Calculated properties

sphalerite (ZnS), Be on the Zn site (Be_Zn) | DD-RSH-CAM | minimum Be–S interatomic distance in charge state 0 2.15 Å | displacement of Be from the lattice site in charge state 0 0.01 Å
aminated monoclinic HfO2(001) (bridging NH2: 3.8 nm⁻², bridging OH: 3.8 nm⁻²), surface Hf atom (bonded to 5 O and N, and to O of the adsorbate; 1.2 Å below the adsorbate-free surface's top heavy atom) beside intact adsorbed MeOH, coverage 0.95 per nm² | r²SCAN on r²SCAN+rVV10 geometries (remark: the surface is metastable, as it has a lower form) | ground-state Bader charge of Hf 2.61 e | final-state Bader charge of Hf, including the core-hole charge 2.75 e
formation of OH* and H* from H2O* on the Ru(10-15) slab with EtCp preadsorbed at a surface density of 1.8 nm⁻², 1.69 nm² cell | r²SCAN+rVV10//rev-vdW-DF2 (remark: the same calculation in rev-vdW-DF2 missed its lab check on clean surfaces' barriers; any barrier to entering the layer is left out) | saddle-point energy with respect to the gaseous reactant -0.20 eV
amorphous Y2O3, reaction Y-O + H2 → Y-H + H-O of one molecule with one Y-O bond, at one 2.28 Å bond picked for a low product, with the attacked Y bonded to 6 O, and the leaving O to 4 Y at angles of 89°, 100° and 134° to the bond | PBE0-D3(BJ) on r²SCAN+rVV10 geometries (remark: a learned potential made the glass) | theoretical electronic gap of the cell at k = 0 before the gas molecule enters 6.05 eV | theoretical Γ–Γ gap of the periodic cell at the reactant-complex geometry 6.21 eV